Simulation summary

interstitial H in amorphous In-Sn oxide (In:Sn = 5:1), charge -1, as a hydroxyl whose O is bonded to In at 2.09 Å, In at 2.14 Å, In at 2.61 Å, with the next O 1.45 Å from H by r2SCAN (remark: a learned potential made the glass; this method's wavenumbers just missed their lab check) => O-H stretching mode frequency (harmonic) 2521 cm⁻¹, O–H distance 1.025 Å, H Bader charge 0.63 e